Simulation summary

VTl2SCl5 (#107) by PBEsol+DMFT → calculated bandgap 0.76 eV
Cd2As3I (#15), biaxial ε∥ = +1%, (010) plane by DFT (r2SCAN) → calculated bandgap 1.08 eV
Zn3CaO4 (#1) by r2SCAN+rVV10 → calculated bandgap 1.75 eV
BeMg3S2Se2 (R3m) by TASK → calculated bandgap 4.42 eV
C4N5Se3 (#2), cell parameters taken from C4N5S3 by DFT (LDA) → calculated bandgap 0.00 eV
MgLa2BaS5 (#140), under uniaxial strain of +2% in the [110] direction by hybrid DFT (HSE06) → calculated bandgap 2.34 eV
W3V4 (#139), shear strain of +3.6% between the [110] and [001] directions by DFT-PBEsol → calculated bandgap 0.00 eV
A15 SnMo3 (#223) by hybrid DFT (HSE06) → calculated bandgap 0.00 eV